{"formula": "polar o-ZrO2 with 9.38% of the cations replaced by Ca and 4.69% of the O sites left vacant as compensation", "case": "stress-free, one Zr29Ca3O61 SQS, monodomain, 1 = long axis, 3 = polarization direction with fluorite as the nonpolar reference", "xc": "r2SCAN+rVV10", "remark": "the polar phase is strongly distorted", "frozen-ion elastic constant C33 [GPa]": 414}
{"formula": "gas-phase reaction SnCl(OH)3 → SnCl(OH)2 + OH", "xc": "ωB97M-V//PBE0-D3(BJ)", "remark": "not checked against measurements", "reaction enthalpy for bond cleavage at 298 K [kJ/mol]": 362.1, "reaction Gibbs energy, Δ_rG, at T = 298 K and p = 1 bar [kJ/mol]": 319, "reaction Gibbs energy, Δ_rG, at T = 500 K and p = 1 bar [kJ/mol]": 289, "reaction Gibbs energy, Δ_rG, at T = 700 K and p = 1 bar [kJ/mol]": 260}
{"formula": "gaseous SiH2I⁺", "case": "singlet, cation of: iodosilyl radical", "xc": "ωB97X-D3(BJ)", "energy of zero-point vibrations [eV]": 0.455}
{"formula": "the gas-phase dissociation Ge(NH2)3 → Ge(NH2)2 + NH2", "xc": "B2GP-PLYP-D3(BJ)//ωB97X-D3(BJ)", "remark": "not checked against measurements", "bond dissociation energy D_0 [eV]": 1.44}
{"formula": "amorphous SiO2 with 4.1×10¹⁴ OH/cm²", "case": "reaction O-SiHMe(OEt)* + H2O → O-SiHMe(OH)* + EtOH (co-reactant's ligand exchange; following O-H* + SiHMe(OEt)2 → O-SiHMe(OEt)* + EtOH; the grafted Si is bonded to one O of the surface), lateral cell area of 1.45 nm²", "xc": "RPBE//r2SCAN+rVV10", "remark": "r2SCAN+rVV10 missed its lab check on barriers; one patch of a glass that a learned potential made", "E_a from the adsorbed state [eV]": 1.26, "apparent barrier referenced to separated reactants [eV]": 1.06, "barrier for the back reaction of the adsorbed products [eV]": 1.02}
{"formula": "zinc-blende AlAs", "case": "O interstitial defect, defects of charge -2 at 1 × 10²⁰ cm⁻³, no scattering by free electrons or holes", "xc": "r2SCAN + T-matrix and Boltzmann transport", "remark": "this method missed its lab check on dopants that give free carriers; the defect's scattering is probably a little low", "κ_L reduction at room temperature [%]": 66, "additional thermal resistivity at room temperature [m K/kW]": 20}
{"formula": "wurtzite OZn", "case": "O-site Se", "xc": "DD-RSH-CAM", "maximum stable charge state [e]": 2, "lowest value of q among the stable charge states [e]": 0.00}
{"formula": "orthorhombic AlPdY", "case": "relaxed using the r2SCAN functional, b the shortest axis and c the longest", "xc": "HSE06 + Boltzmann transport with a constant mean free path", "remark": "the same calculation in r2SCAN missed its lab check", "Hall carrier density at 295 K from the absolute value of the average Hall coefficient [×10²² cm⁻³]": 3.92, "Hall mobility per nanometre of carrier mean free path (T = 295 K) [cm² V⁻¹ s⁻¹]": 0.796}